V9Os3Ir2B22 in P-6m2 by r²SCAN → G 221 GPa, Young's modulus E 533 GPa
La$_{3}$TiP$_{5}$ in P6$_{3}$/mcm by r²SCAN → net spin moment 0.0 μ_B/atom